When intermetallic Sc$_{4}$Rh$_{7}$Al$_{6}$ (Im$\bar{3}$m, no. 229) is calculated with r2SCAN, the energy of formation is -0.89 eV/atom.
When TlBa2SbO6 (C2/m) is calculated with r2SCAN, the energy of formation is -2.11 eV/atom.
We ran r2SCAN+U on AgBaFeLaO$_{5}$ (Pmmm, no. 47) and found that its energy of formation is -2.25 eV/atom.
When copper manganese fluoride (CuMn$_{2}$F$_{6}$) (C2, no. 5) is calculated with r2SCAN+U, the energy of formation is -2.57 eV/atom.